Simulation summary

r2SCAN+rVV10 gives the etch step (*N)2(*NH)Si(NH2) + HF(g) + H2O(g) → (*N)2SiF(NH2)···*NH2 + H2O(g) (HF adding across the Si-N back bond (to *NH), with H2O as the proton's relay) on a-Si3N4 (NH2 areal density = 4.3 nm⁻², NH areal density = 4.3 nm⁻²) (at the Si initially bonded to N at 1.71, 1.71, 1.81 and 1.85 Å, 1.16 nm² cell) (remark: one patch of a glass that a learned potential made; one site of one small amorphous model; the surface is metastable, as it has a lower form) a ΔE_ZPE (coadsorption of both molecules, before reaction) of 0.19 eV.